O interstitial near the amorphous ZrO2/amorphous Al2O3 interface, layer: amorphous Al2O3, distance from interface 1: 4.9 Å, bonded atoms: 2 Al + 1 O (charge +2), 4 Al (charge -2)
functional: HSE06 hybrid DFT
remark: one site in one model; a metastable level; includes a wider rearrangement of the stack; not converged with the cell's size; this method missed its lab check
Fermi level above the amorphous ZrO2 VBM at which charge states 0 and -1 have equal formation energy: 2.25 eV
separation between the amorphous ZrO2 conduction-band edge and the 0/-1 trap level, E_C − E_t: 2.81 eV
Fermi level above the amorphous Al2O3 VBM at which charge states 0 and -1 have equal formation energy: 2.14 eV
separation between the amorphous Al2O3 conduction-band edge and the 0/-1 trap level, E_C − E_t: 3.30 eV
Fermi level above the amorphous ZrO2 VBM at which charge states -1 and -2 have equal formation energy: 1.68 eV
separation between the amorphous ZrO2 conduction-band edge and the -1/-2 trap level, E_C − E_t: 3.38 eV